Calculated properties

With ωB97M-V/SMD//B3LYP-D4, we obtain for Si-C bond breaking in SiF₃-CH=CH₂ by HF₂⁻ in aqueous solution, modelling a low-k film as deposited or plasma-exposed (3 further explicit waters, etchant at 1 mol/L, associative path) (remark: this method missed its lab check) a gas-phase electronic part of the Gibbs energy barrier at 25 °C of 184.1 kJ/mol, a continuum solvation part of the Gibbs energy barrier at 25 °C of -97.0 kJ/mol, a zero-point part of the Gibbs energy barrier at 25 °C of -9.7 kJ/mol, a thermal enthalpy part of the Gibbs energy barrier at 25 °C of -3.1 kJ/mol and an entropic (-TΔS) part of the Gibbs energy barrier at 25 °C of 9.9 kJ/mol. With r2SCAN+rVV10//rev-vdW-DF2, we obtain for N₂O* on PF₃-precovered Mo(110), 3.6 PF₃ nm⁻² (1.12 nm² cell) (remark: the same calculation in rev-vdW-DF2 missed its lab check on clean surfaces; an adsorbed state may be short-lived; only a state on top of the layer, and a chemisorbed one may have been missed; it may split as it lands) an adsorption energy (negative if bound) of -0.13 eV. Calculations on the reactant complex of the gas-phase oxidative addition Rh(acac)(cod) + CH3OH → RhH(CH3O)(acac)(cod) (singlet; acac: acetylacetonate, cod: 1,5-cyclooctadiene) with PW6B95-D3(BJ)//ωB97X-D3(BJ) (remark: not checked against measurements) yield an enthalpy at 298 K relative to the separated reactants of -26.1 kJ/mol. Calculations on the exit-channel complex of the gas-phase WO(CH₃)F₃ + Al(CH₃)₃ → WO(CH₃)₂F₂ + Al(CH₃)₂F ligand exchange (singlet) with r2SCAN-D4//ωB97X-D3(BJ) (ωB97X-V for some structures) (remark: not checked against measurements) yield an enthalpy at 298 K relative to the separated reactants of -162.8 kJ/mol. Calculations on F⁻ cleavage of the Si-O bond in Si(CH₂OH)(OH)₂-OSiH₃, a cluster model of a low-k film or silane monolayer, in aqueous solution (3 further explicit waters, etchant at 1 mol/L, associative path) with ωB97M-V/SMD//B3LYP-D4 (remark: this method missed its lab check) yield a gas-phase electronic part of the Gibbs energy barrier at 25 °C of -132.9 kJ/mol, a continuum solvation part of the Gibbs energy barrier at 25 °C of 102.2 kJ/mol, a zero-point part of the Gibbs energy barrier at 25 °C of 19.4 kJ/mol, a thermal enthalpy part of the Gibbs energy barrier at 25 °C of -8.3 kJ/mol and an entropic (-TΔS) part of the Gibbs energy barrier at 25 °C of 74.4 kJ/mol. Calculations on a Si dangling bond (backed by two Si and one Ge, a model of the Pb1 centre) near the interface of SiO₂/Si₀.₇₅Ge₀.₂₅(001) interface with the Si₀.₇₅Ge₀.₂₅ strained to Si (1.0 Å into the Si0.75Ge0.25 from interface 1, total charge +1, reaction: Si-F → bare Si + F in a nearby bond) with r2SCAN meta-GGA (remark: one path at one site in one model; the bonds that change differ from those named; not checked against measurements) yield an energy of the transition state relative to the neutral passivated site alone and a hole at the valence edge of Si0.75Ge0.25 of 2.47 eV. With DD-PBE0 on HSE06 geometries, we obtain for a pair made of a titanium atom occupying a silicon lattice site and silicon on the carbon site in 4H-silicon carbide [P6₃mc] (4H polytype, charge +3, spin 1/2, on the quasi-cubic site of C and the quasi-cubic site of Si, about Cs symmetry, nucleus: Si with 4 C at 1.85 to 1.92 Å, 2.81 Å from the atom with the most spin, mean of 2 alike) (remark: the ground state is unsure) a net spin on the atom (in its Voronoi cell) of 0.002 electrons. With harmonic transition-state theory on rev-vdW-DF2, we obtain for the splitting of surface-bound SiH₄ into adsorbed SiH₃ and one hydrogen adatom on the silicon-terminated (111) face of NiSi₂ precovered with 13.0 nickel atoms per square nanometer (1.15 nm² cell) (remark: this method missed its lab check on clean surfaces' barriers) a log10 of the forward rate constant in s⁻¹ (200 °C) of 12.2, a log10 of the forward rate constant in s⁻¹ (300 °C) of 12.4, a log10 of the forward rate constant in s⁻¹ (400 °C) of 12.5, a log10 of the backward rate constant in s⁻¹ (300 °C, per site at unit coverages) of 8.9 and a log10 of the reaction probability per collision from the gas (300 °C) of 0.0. Calculations on a Si vacancy near the interface of SiO₂ on the (11̄00) face of 4H-SiC (3.8 Å into the 4H-SiC from interface 2, at a site bonded to 4 C) with TASK (remark: one site in one model; the defect moves or rebonds away from this site; the same calculation in HSE06 missed its lab check) yield an effective correlation energy U (charge +1) of 0.76 eV, an effective correlation energy U (charge 0) of -0.53 eV and an effective correlation energy U (charge -1) of 0.79 eV. Calculations on a single tantalum adatom at an A-type step, with its square microfacet, on Pt(111) with DFT (PBEsol) (remark: the same calculation in r2SCAN+rVV10 missed its lab check on metal adatoms; one such structure, met by chance) yield an adsorption energy from the free atom, once it has entered or rearranged the surface of -10.925 eV. Calculations on an O atom (bonded to 1 In, 1 Ga and 2 Zn; 2.50 Å from the defect) at an O vacancy with one H 2.6 Å away (charge -1; as H on metal; the missing O was bonded to 3 In and 1 Zn; the metals nearest to the vacant site are In at 1.8 Å, Zn at 2.3 Å, In at 2.3 Å, In at 2.6 Å and Zn at 2.8 Å) in a-In–Ga–Zn–O with cation ratio In:Ga:Zn = 2:1:3 with LAK on r2SCAN geometries (remark: such values missed their lab check; a learned potential made the glass; it may ionize in a larger cell; metals trap two of the electrons, and in HSE06 such forms are almost never as stable as charge +1) yield a quadrupole coupling C_Q of ¹⁷O of -2.76 MHz. Calculations on a hydroxyl's H at interstitial H (charge +1) in amorphous In-Ga-Zn oxide (In:Ga:Zn = 2:2:1) with LAK on r2SCAN geometries (remark: such values missed their lab check, which had only other elements; a learned potential made the glass; some sites include a lasting rearrangement of the glass) yield a size of the quadrupole coupling C_Q of ²H (mean over the 4 sites where its O is bonded to 3 In) of 0.217 MHz. Calculations on an O atom (of a hydroxyl; neighbours Ga at 1.91 Å (which has 5 O), Ga at 1.98 Å (6 O); H at 0.968 Å; 0.97 Å from the defect) at interstitial H (charge -1; as a hydroxyl; nearest metals Ga at 2.4 Å, Ga at 2.6 Å, Ga at 2.8 Å, Ga at 2.8 Å and Ga at 2.9 Å) in Ga₂O₃ in the amorphous phase with HSE06 on r2SCAN geometries (remark: such values missed their lab check; a learned potential made the glass; metals trap two of the electrons) yield a quadrupole coupling C_Q of ¹⁷O of -7.13 MHz and a field-gradient asymmetry η of 0.57. With HSE06 on r2SCAN geometries, we obtain for an H atom (neighbours Zn at 1.59 Å (which has 4 O), Ga at 1.74 Å (4 O); nearest O at 2.36 and 2.46 Å) at interstitial H (charge -1; as H on metal; nearest metals Zn at 1.6 Å, Ga at 1.7 Å, Zn at 3.0 Å, Ga at 3.2 Å and In at 3.3 Å) in a-InGaZnO₄ (cooling rate 3 K/ps) (remark: such values missed their lab check, which had only other elements; a learned potential made the glass; usually not the lowest form at this charge) a quadrupole coupling C_Q of ²H of 0.091 MHz and a field-gradient asymmetry η of 0.16. With HSE06 hybrid DFT, we obtain for a pair made of tin at a substitutional site and beryllium at a substitutional site in carbon [Fd3̄m] (charge +1, spin 1/2, about Cs symmetry, nucleus: C with 4 C at 1.50 to 1.55 Å, 1.5 Å from the atom with the most spin, mean of 2 alike) an isotropic ¹³C hyperfine coupling a of -7.57 MHz, an axial ¹³C hyperfine coupling b (A∥ = a + 2b) of 1.25 MHz, a net spin on the atom (in its Voronoi cell) of 0.003 electrons and a net s spin on the atom (in its PAW sphere) of -0.001 electrons. With BEEF-vdW on rev-vdW-DF2 geometries, we obtain for an ordered monolayer of the thiol C6H5F9S (R-SH → RS* + ½ H2, R = 1H,1H,2H,2H-perfluorohexyl) on bare Ir(111) (2.62 molecules per nm², 1 per cell) (remark: not checked against measurements; a thicker slab probably binds a little more strongly) a reaction energy per molecule (from the uncoated surface and the gas, negative if favourable) of -1.88 eV. Calculations on the reaction C2H5* → H* + C2H4(g) (β-hydride elimination; the group's β H atom goes to a surface P atom that is bonded to its site) at two bonded surface atoms (In-C2H5 and bare P) on otherwise clean InP(111)A-2×2 (1.80 nm² cell) with r2SCAN+rVV10 (remark: not checked against measurements) yield an activation barrier of 1.18 eV and a reverse barrier (from the adsorbed products) of 0.49 eV. With HISS, we obtain for O vacancy with added N near the amorphous Al₂O₃/amorphous InGaZnO₄ interface (5.1 Å into the amorphous Al2O3 from interface 2) (remark: one site in one model; includes a wider rearrangement of the stack; a lower structure may be missing; the defect moves or rebonds away from this site; a nearby site is lower; a lower state of another sort isn't counted; an unsure charge correction; not checked against measurements) a passivation reaction energy (negative if exothermic) exchanging atoms with N2 molecules (Fermi level at mid-gap of amorphous InGaZnO4) of 1.03 eV and a passivation reaction energy (negative if exothermic) from NH3, releasing 3/2 H2 (Fermi level at mid-gap of amorphous InGaZnO4) of 2.26 eV. With HISS, we obtain for H_i close to the Ge(110)–GeO₂ boundary (7.7 Å into the Ge from interface 1, bonded to 2 Ge at charge +1, bonded to 1 Ge at charge -1) (remark: one site in one model; its depth differs with its charge; the same calculation in HSE06 missed its lab check) a transition level above valence band of Ge (+1/-1) of 0.58 eV. With DFT-LDA, we obtain for polar orthorhombic (Pca21) ZrO2 with La on 3.12% of the cation sites and V on 3.12% of the cation sites (stress-free, one quasi-random Zr30LaVO64 cell, uniform polarization reversal with the polar and spacer layers swapping roles) (remark: not checked against measurements) a switching barrier of 20.1 meV per formula unit, an energy of the reversed state relative to the start, with the dopants left in place of -2.4 meV per formula unit and a spontaneous polarization (half the charge switched along c) of 51.5 μC/cm². With r2SCAN meta-GGA, we obtain for an O atom (bonded to 3 In; 3.31 Å from the defect) at an O vacancy with one H 2.4 Å away (charge -1; as H on metal; the missing O was bonded to 1 In, 1 Ga and 2 Zn; the metals nearest to the vacant site are Zn at 1.5 Å, Zn at 1.6 Å, In at 2.0 Å, Ga at 3.0 Å and Ga at 3.6 Å) in a-In–Ga–Zn–O with cation ratio In:Ga:Zn = 1:1:2 (remark: such values missed their lab check; a learned potential made the glass; it may ionize in a larger cell; metals trap two of the electrons, and in HSE06 such forms are almost never as stable as charge +1; includes a lasting rearrangement of the glass) a quadrupole coupling C_Q of ¹⁷O of 3.46 MHz and a field-gradient asymmetry η of 0.36. Calculations on a Ga atom (in C4H12GaN2; bonded to 2 N, and to 2 O of the surface) of the adsorbed product of the step O-H* + Ga(NMe2)3 → O-Ga(NMe2)2* + HNMe2 on hydroxylated wurtzite ZnO(0001) with a bridging OH density of 5.6 × 10¹⁴ cm⁻² (coverage 0.92 per nm²) with PBEsol ΔSCF on r2SCAN+rVV10 geometries (remark: its lab check passed, but had no case like this; the slab has an unscreened polarization field; the slab's own field lowers the top's lines by roughly 0.2 eV against the substrate's; its calibration, in a metal, may not carry over; the product may have lower forms) yield a core-level Ga 2p3/2 binding energy (from the vacuum level of the adsorbate-free surface, calibrated to one measured line) of 1119.58 eV. With RPBE ΔSCF on r2SCAN+rVV10 geometries, we obtain for a C atom (bonded to 3 C and Hf; one of 2 alike) of intact adsorbed Hf(MeCp)2Me(OMe) on Ru(0001) with a quarter monolayer of atomic oxygen adsorbed at hcp hollows in a (2×2) arrangement (coverage 0.57 per nm²) (remark: not checked against measurements; at best metastable, as a reacted form is lower) a core-level C 1s binding-energy shift (relative to C bonded to 3 C and Hf in gaseous Hf(MeCp)2Me(OMe), after adding the adsorbate-free surface's work function) of -0.23 eV. Calculations on gaseous Mn2(C8H6)(CO)6 (C8H6 has SMILES C1=CC2=CC=CC2=C1) (from the crystal with space group P-1, 1 formula unit per primitive cell) with rev-vdW-DF2 yield a dipole moment of 0.00 D, a lowest harmonic wavenumber of 19 cm-1 and a mean Mn-C bond length of 2.021 Å. With CCSD(T)//ωB97X-D3(BJ), we obtain for the ligand-exchange channel of the gas-phase IrCl₃ + SiH₃N(CH₃)₂ reaction leading to Ir(N(CH₃)₂)Cl₂ + SiH₃Cl (remark: not checked against measurements; strong spin-orbit coupling is left out; its basis overbinds saddles with such heavy atoms, so the barrier is probably too low) an activation enthalpy at 298 K (from separated reactants, singlet path) of -66.7 kJ/mol. With r2SCAN meta-GGA, we obtain for interstitial Zn near the a-HfO₂/a-In₃GaZn₂O₈ interface (3.9 Å into the amorphous HfO2 from interface 2, bonded to 5 O at charge +2, Fermi level at the VBM of amorphous In3GaZn2O8, against hcp Zn) (remark: one site in one model; not checked against measurements) a formation energy (charge +2) of -3.74 eV. With rev-vdW-DF2, we obtain for an ordered monolayer of the thiol C11H24S (R-SH → RS* + ½ H2, R = undecyl) on (111) face of bare aluminum (4.84 molecules per nm², 1 per cell) (remark: not checked against measurements; a thicker slab binds a little more weakly) a reaction energy per molecule (from the uncoated surface and the gas, negative if favourable) of -1.99 eV and a reaction energy per area (from the uncoated surface and the gas, negative if favourable) of -9.7 eV/nm². Calculations on gaseous AlH2(OMe) (name: dihydrido(methoxo)aluminium) with binary-encounter-Bethe (BEB) theory on G0W0 levels//ωB97X-D3(BJ) (remark: not checked against measurements) yield an electron-impact ionization rate coefficient (Maxwellian electrons, kT = 2 eV) of 1.6e-16 m³/s, an electron-impact ionization rate coefficient (Maxwellian electrons, kT = 3 eV) of 1.5e-15 m³/s, an electron-impact ionization rate coefficient (Maxwellian electrons, kT = 5 eV) of 1.1e-14 m³/s and an electron-impact ionization rate coefficient (Maxwellian electrons, kT = 10 eV) of 5.8e-14 m³/s. With r2SCAN+rVV10, we obtain for the etch step *PdBr + *Br → PdBr2(g) (the Pd is an adatom, and takes Br from the terrace) on Pd(111) with a terrace Br coverage of 3.8 nm⁻² (1.05 nm² cell) (remark: not checked against measurements; r2SCAN+rVV10's magnetism here may be an artefact; the open-shell product is less sure) a reaction energy (to the separated products) of 3.71 eV, a desorption energy of the gaseous product of 4.11 eV and a desorption energy of the gaseous product (from its lowest adsorbed form found) of 4.24 eV. Calculations on an O atom (of a hydroxyl; neighbours In at 2.17 Å (which has 6 O), In at 2.20 Å (6 O), In at 2.44 Å (6 O); H at 1.020 Å; 1.02 Å from the defect) at interstitial H (charge +1; as a hydroxyl; nearest metals In at 2.5 Å, In at 2.6 Å, In at 2.8 Å, Ga at 2.8 Å and In at 3.1 Å) in amorphous In-Ga-O with In:Ga = 2:1 with LAK ΔSCF on r2SCAN geometries (remark: a learned potential made the glass; without the cell's charged background, about 0.2 eV higher per unit of positive charge) yield a core-level O 1s binding-energy shift (relative to its element's mean in the defect-free film) of 1.33 eV. Calculations on BP (F-43m) with a substitutional oxygen concentration of 1.3×10²¹ cm⁻³ (3.12% of the phosphorus sublattice) (periodic array of neutral dopants, at the undoped r2SCAN lattice, site symmetry 3m, no spin-orbit coupling) with LAK on r2SCAN geometries (remark: not checked against measurements) yield a magnetic moment per dopant of 1 μB, a magnetic moment on O of 0.04 μB and a magnetic moment on O's neighbors of 0.34 μB. Calculations on the reaction Ni(Me-amd)2* → Ni(Me-amd)* + Me-amd* on Al/Ni-terminated NiAl(110) precovered with 1.8 CH3CH(CH2)CH3 per nm² (1.64 nm² cell, Me-amd: N,N'-dimethylacetamidinate) with RPBE//rev-vdW-DF2 yield an activation barrier from the adsorbed reactant of 0.70 eV and an energy of the transition state relative to the gas-phase reactant of -0.16 eV.